DFT results

compound, symmetry, functional, bulk modulus B [GPa]
LiBSe2, I-42d, SevenNet-l3i5 (machine-learned potential), 44